Calculated properties

With r2SCAN+rVV10, we obtain for the band of the skeletal bend at C bonded to three C and N (mixed with the skeletal bend at Mo bonded to three N and O; rock of CH3 bonded to C; one mode per cell) at the reacting site after the step O-H* + Mo(NtBu)2(NMe2)2 → O-Mo(NtBu)2(NMe2)* + HNMe2 on α-cristobalite SiO2(101) surface with 4.9 single silanol groups per nm² (cell covering 1.6 square nanometres) (remark: such values missed their lab check in r2SCAN+rVV10; the product may have lower forms) a harmonic frequency of 467 cm^-1 and a harmonic frequency of the deuterated isotopologue (D replacing H) of 418 cm^-1.